With r2SCAN+rVV10, we obtain for a bilayer of α-In2Se3-type Al2Te3 (fourfold side down) in AbBcA AbBcA stacking (sites lettered from the bottom, anions in capitals) (remark: not checked against measurements; rough, as the gap is nearly or fully closed) a stacking energy relative to AbBcA BcCaB of 85.79 meV per unit cell, a van der Waals gap (distance between facing atomic planes) of 4.312 Å and a Δφ (electrostatic potential in vacuum, above minus below) of -2515.2 mV.